First-principles data

Q: What does r²SCAN give for ZnAu₂Y₄ (space group #166)?
A: The N_4d(EF) of Y in states/(eV·Y atom) is 0.72, the N_5d(EF) of Au in states/(eV·Au atom) is 0.077 and the N_3d(EF) of Zn in states/(eV·Zn atom) is 0.010.

Q: What does r²SCAN give for SmRhGe (space group Pnma)?
A: The N_5d(EF) of Sm in states/(eV·Sm atom) is 0.52, the N_4d(EF) of Rh in states/(eV·Rh atom) is 0.47, the N_4s(EF) of Ge in states/(eV·Ge atom) is 0.031 and the N_4p(EF) of Ge in states/(eV·Ge atom) is 0.38.

Q: What does r²SCAN give for Y5Pt2In4 (space group Pbam)?
A: The N_4d(EF) of Y in states/(eV·Y atom) is 0.71, the N_5d(EF) of Pt in states/(eV·Pt atom) is 0.13, the N_5s(EF) of In in states/(eV·In atom) is 0.028 and the N_5p(EF) of In in states/(eV·In atom) is 0.34.

Task: estimate the r²SCAN result for RuCoMnTa (space group #216).
Answer: N_5d(EF) of Ta in states/(eV·Ta atom) 0.29, N_3d(EF) of Mn in states/(eV·Mn atom) 0.14, N_3d(EF) of Co in states/(eV·Co atom) 0.14 and N_4d(EF) of Ru in states/(eV·Ru atom) 0.13

Q: What does r²SCAN give for Ti5VZn4 (space group P4/mmm)?
A: The N_3d(EF) of Ti in states/(eV·Ti atom) is 0.61, the N_3d(EF) of V in states/(eV·V atom) is 0.67 and the N_3d(EF) of Zn in states/(eV·Zn atom) is 0.007.

Q: What does r²SCAN give for PtCr₃B₃ (space group #63)?
A: The N_3d(EF) of Cr in states/(eV·Cr atom) is 0.53, the N_5d(EF) of Pt in states/(eV·Pt atom) is 0.13 and the N_2p(EF) of B in states/(eV·B atom) is 0.13.

Q: What does r²SCAN give for SnZn₃ (space group #2)?
A: The N_3d(EF) of Zn in states/(eV·Zn atom) is 0.007, the N_5s(EF) of Sn in states/(eV·Sn atom) is 0.048 and the N_5p(EF) of Sn in states/(eV·Sn atom) is 0.38.

Task: estimate the r²SCAN result for Hf7As4 (space group C2/m).
Answer: N_5d(EF) of Hf in states/(eV·Hf atom) 0.61, N_4s(EF) of As in states/(eV·As atom) 0.008 and N_4p(EF) of As in states/(eV·As atom) 0.065